First-principles data

formula  symmetry  functional  result
Al4 Ca1 Hf1 Ni2  No. 38  r²SCAN  Ca-site V$_{zz}$ -2.39 ×10²¹ V/m²; EFG asymmetry (Ca) 0.84; abs(C$_{Q}$) for Ca 2.36 MHz; highest nuclear quadrupole resonance frequency of calcium 0.467 MHz; Hf-site V$_{zz}$ -23.1 ×10²¹ V/m²; EFG asymmetry (Hf) 0.61
Cu2 Mg8 Pt1  No. 12  r²SCAN  absorptive part of the interband relative permittivity at 3 eV 6.4; absorptive part of the interband relative permittivity at 5 eV 2.2
C$_{8}$H$_{24}$F$_{6}$N$_{2}$Tc  No. 148  r2SCAN+rVV10 shifted to the HSE06 gap  ordinary refractive index at 589 nm 1.51; refractive index along the c axis at 589 nm 1.52
Br6 Na2 Pd1  No. 14  r2SCAN+rVV10  effective hole mass along a direction tilted 16° from the normal to the a–b plane 2.8 m_e; effective mass of holes in the b direction 5.3 m_e; hole effective mass at 16 degrees from the crystallographic a direction 8.9 m_e
Co1 Ni2 Ti1  No. 139  r²SCAN  product of resistivity and electron mean free path along the least favourable axis 15.6 ×10⁻¹⁶ Ω m²; charge-current spin polarization P$_{j}$ 16 %
Au1 Ba4 Pt1  No. 123  r²SCAN  ħω_p 2.80 eV; Fermi-surface rms average of v$_{F}$ 4.59 ×10⁵ m/s; figure of merit ρ$_{0λ}$ 29.8 ×10⁻¹⁶ Ω m²; lowest Drude plasma frequency 2.77 eV; largest principal value of ω$_{p}$ 2.86 eV; product of resistivity and electron mean free path along the most favourable axis 29.7 ×10⁻¹⁶ Ω m²
Co1 Li1 O8 Se2  No. 12  r2SCAN+U  abs(C$_{Q}$) for Co 194 MHz; highest nuclear quadrupole resonance frequency of cobalt 41.0 MHz; Se-site V$_{zz}$ -6.03 ×10²¹ V/m²; EFG asymmetry (Se) 0.44
Co1 V3 Zr2  No. 38  r²SCAN  net magnetic moment μ 0.04 μB per atom